Compound & Symmetry & System & Functional & Remark & Result & lab value \\
\hline
zirconium zinc oxide Zr17ZnO18 & #146 & - & r²SCAN & - & DOS within ~0.4 eV of E_F 0.245 states/eV per atom & - \\
zinc(II) sulfide & #156 & - & DFT-LDA & - & theoretical largest energy gap near the Fermi level 1.888 eV; theoretical electronic gap between occupied and empty levels 1.888 eV & ZnS (sphalerite, F-43m): band gap = 3.6 eV \\
L10 FeNi & #123 & Re on the Ni site (Re_Ni), 25% Re doping & rMS-RPBEl & doubtful & DOS within ~0.4 eV of E_F 0.880 states/eV per atom; spin polarisation in the vicinity of the Fermi level -7.50 %; net μ_spin per cell 9.762 Bohr magnetons; largest local spin magnetic moment μ_spin 2.307 Bohr magnetons & - \\
zirconium nickel silicide ZrNi2Si2 & #139 & In on the Si site (In_Si), 1 out of 10 & r²SCAN & - & DOS within ~0.4 eV of E_F 0.598 states/eV per atom & - \\
yttrium aluminum nitride Y3AlN & #221 & Sn on the Al site (Sn_Al), 1 out of 8 & OFR2 & - & DOS within ~0.4 eV of E_F 0.428 states/eV per atom & - \\
GaZr4PN2 & #187 & - & HSE & - & theoretical E_g 0.00 eV & - \\
Nb-Ru-Ir-Co compound Nb8Ru3IrCo12 & #166 & - & GGA-PBEsol & - & DOS within ~0.4 eV of E_F 1.459 states/eV per atom & - \\
Mg-Sc-Pt compound MgSc2Pt2 & #127 & - & HSE & doubtful & DOS within ~0.2 eV of E_F 0.517 states/eV per atom & - \\